Simulation summary

r²SCAN with semicore states run on amorphous In-Zn mixed oxide with a molar In-to-Zn ratio of 2:1, In atom (bonded to 6 O at 2.06 to 2.33 Å) (the higher in coupling of 2 such), undefected host, quenched structure no. 6 (remark: such values missed their lab check, which had only other elements; a learned potential made the glass; the sign means little, as η is near 1) finished: ¹¹⁵In quadrupole coupling C_Q (eQV_zz/h) = 182 MHz
HSE06 on r²SCAN geometries run on amorphous InGaZnO_x (In/Ga/Zn molar ratio 1/3/6), In atom (bonded to 5 O; 2.95 Å from the defect) at an O vacancy holding one H (charge -1; as H on metal; the missing O was bonded to 3 In and 1 Zn; nearest metals In at 2.1 Å, Zn at 2.3 Å, In at 2.4 Å, In at 2.4 Å and In at 3.1 Å) (remark: such values missed their lab check, which had only other elements; a learned potential made the glass; it may ionize in a larger cell; metals trap two of the electrons, and in HSE06 such forms are almost never as stable as charge +1) finished: ¹¹⁵In quadrupole coupling C_Q (eQV_zz/h) = 164 MHz
r²SCAN with semicore states run on amorphous In-Ga mixed oxide with a molar In-to-Ga ratio of 2:1, In atom (bonded to 5 O at 2.09 to 2.33 Å), undefected host, quenched structure no. 4 (remark: such values missed their lab check, which had only other elements; a learned potential made the glass) finished: ¹¹⁵In quadrupole coupling C_Q (eQV_zz/h) = 432 MHz
LAK on r²SCAN geometries run on In2O3 in the amorphous state, In atom (bonded to 6 O; 2.62 Å from the defect) at interstitial H (charge -1; as a hydroxyl; nearest metals In at 2.5 Å, In at 2.6 Å, In at 2.8 Å, In at 2.9 Å and In at 3.0 Å) (remark: such values missed their lab check, which had only other elements; a learned potential made the glass; it may ionize in a larger cell; metals trap two of the electrons, and in HSE06 such forms are almost never as stable as charge +1; includes a lasting rearrangement of the glass) finished: ¹¹⁵In quadrupole coupling C_Q (eQV_zz/h) = 144 MHz
LAK on r²SCAN geometries run on amorphous In-Ga mixed oxide with a molar In-to-Ga ratio of 3:1, In atom (bonded to 6 O; 2.44 Å from the defect) at interstitial H (charge -1; as a hydroxyl; nearest metals In at 2.4 Å, In at 2.6 Å, In at 2.8 Å, In at 2.8 Å and In at 3.5 Å) (remark: such values missed their lab check, which had only other elements; a learned potential made the glass; it may ionize in a larger cell; metals trap two of the electrons, and in HSE06 such forms are almost never as stable as charge +1; includes a lasting rearrangement of the glass) finished: ¹¹⁵In quadrupole coupling C_Q (eQV_zz/h) = -138 MHz
r²SCAN with semicore states run on amorphous In-Ga oxide (In:Ga = 1:1), In atom (bonded to 5 O at 2.12 to 2.26 Å), defect-free, quenched sample 5 (remark: such values missed their lab check, which had only other elements; a learned potential made the glass; the sign means little, as η is near 1) finished: ¹¹⁵In quadrupole coupling C_Q (eQV_zz/h) = 272 MHz
LAK on r²SCAN geometries run on amorphous InGaZnO_x (In/Ga/Zn molar ratio 2/3/1), In atom (bonded to 5 O; 3.94 Å from the defect) at interstitial H (charge +1; as a hydroxyl; nearest metals Ga at 2.6 Å, Ga at 2.6 Å, In at 2.7 Å, Zn at 2.8 Å and Ga at 2.8 Å) (remark: such values missed their lab check, which had only other elements; a learned potential made the glass; includes a lasting rearrangement of the glass) finished: ¹¹⁵In quadrupole coupling C_Q (eQV_zz/h) = -310 MHz
LAK on r²SCAN geometries run on amorphous In-Zn mixed oxide with a molar In-to-Zn ratio of 5:1, In atom (bonded to 5 O at 2.10 to 2.30 Å), undefected host, quenched structure no. 7 (remark: such values missed their lab check, which had only other elements; a learned potential made the glass) finished: ¹¹⁵In quadrupole coupling C_Q (eQV_zz/h) = 179 MHz